First-principles data

According to HSEsol, Al$_7$Ag$_8$YTe$_{16}$ (space group I$\bar{4}$, #82) has a net spin moment of 0.00 μB/atom.
According to r2SCAN+rVV10, TlBO$_3$ (space group R$\bar{3}$c, #167) has a formation enthalpy of -1.75 eV/atom.
At the r²SCAN level, TcIn$_{36}$Te$_{18}$Se$_{17}$ (space group P3m1, #156) shows a V/N of 33.1 Å3/atom.
At the r2SCAN+U level, Ce$_4$AgNa$_4$Rb$_7$F$_{24}$ (space group P1, #1) (remark: the magnetic order is undecided) shows a largest site-resolved magnetic moment of 0.93 Bohr magnetons, a μ_0M_s of 0.06 T and a magnetic energy difference ΔE = E$_{other}$ − E$_{FM}$ (lowest-energy other order) of 0.0 meV per magnetic atom.
At the the study of adsorption in HSE06 (starting from r2SCAN's structures) level, a (001)-oriented Ta$_2$HfN surface (space group P4/nmm, #129) shows a HSE06 adsorption energy of H of 0.052 eV.
According to r²SCAN, a (131)-oriented V$_5$C$_2$ surface (space group C2/m, #12) has an electron work function of 3.78 eV.
At the r²SCAN level, a V$_{\mathrm{O}}^{0}$ center in MoBiO$_4$ (space group Pnna, #52) shows a change in net magnetic moment per vacancy of 0.92 Bohr magnetons.
At the r²SCAN level, RhDySi (space group Pnma, #62) (remark: 4f moments left out) shows a net spin moment of 0.00 μB/atom.